[HSE06 hybrid DFT] Y4CS3 (100) (I4/mmm), slab thickness = 5.4 Å: computed band-gap energy = 0.00 eV
[r2SCAN meta-GGA] LaPd2SbP (Cmme): electronic density of states near the Fermi level (within about 0.4 eV) = 0.360 states/eV per atom
[BLYP] Ti3MoNi2 (P4/mmm): electronic density of states near the Fermi level (within about 0.4 eV) = 1.111 states/eV per atom
[HSE06 hybrid DFT] Mn6Ge2P (10-10) (P-62m), slab thickness = 21.9 Å: work function = 4.24 eV
[r2SCAN meta-GGA] MoCu5 (110) (P4/mmm), slab thickness = 5.4 Å: surface energy = 2.13 J/m2
[r2SCAN meta-GGA] MgCo6AsP3 (P-6m2): electronic density of states near the Fermi level (within about 0.4 eV) = 0.589 states/eV per atom
[HSE06 hybrid DFT] MgYAu4Zn2 (R-3m), Sc(Y) center, 1/4 substitution: electronic density of states near the Fermi level (within about 0.4 eV) = 0.301 states/eV per atom
[MACE-MPA-0 (machine-learned potential)] AgZn2Ga (110) (P4/mmm), slab thickness = 7.2 Å: surface energy = 0.43 J/m2